First-principles data

Task: estimate the LDA on r2SCAN+rVV10 geometries result for the 6-cation-layer unsupported (001) slab of anatase TiO<sub>2</sub> (space group I41/amd) (2×2 cell, with 3 × (O replaced by 2 F) on each face per 57 Å² cell) (remark: not checked against measurements; these methods wrongly put other TiO2 phases below rutile).
Answer: energy relative to the bulk rutile (P42/mnm) phase and free HF and H2O at 0 K -150.2 meV per cation and total energy of the uncleaved crystal relative to that of bulk rutile (space group P42/mnm) -35.8 meV per cation